Simulation summary

Crystal; Case; Functional; Remark; Quadrupole coupling C_Q of ⁷¹Ga [MHz]; Field-gradient asymmetry η
amorphous oxide of Ga and Zn in the atomic ratio 5:1; "Ga atom (bonded to 4 O; 3.39 Å from the defect) at an O vacancy holding one H (charge +1; as H on metal; the missing O was bonded to 3 Ga; nearest metals Ga at 1.7 Å, Ga at 2.3 Å, Ga at 2.5 Å, Ga at 2.9 Å and Ga at 3.3 Å)"; r2SCAN meta-GGA; "such values missed their lab check; a learned potential made the glass; the sign means little, as η is near 1"; -11.3; 0.95
amorphous Ga-Zn oxide (Ga:Zn = 2:1); "Ga atom (bonded to 4 O; 3.54 Å from the defect) at an O vacancy holding one H (charge +1; as H on metal; the missing O was bonded to 2 Ga and 2 Zn; nearest metals Ga at 2.2 Å, Zn at 2.4 Å, Ga at 2.4 Å, Zn at 2.6 Å and Ga at 3.5 Å)"; r2SCAN meta-GGA; "such values missed their lab check; a learned potential made the glass"; -14.0; 0.57